Q: What does DFT-PBE give for WRuIrPt [Pmm2]?
A: The density of states within about 0.2 eV of the Fermi level is 0.880 states/eV per atom and the mean Fermi velocity is 3.280 10⁵ m/s.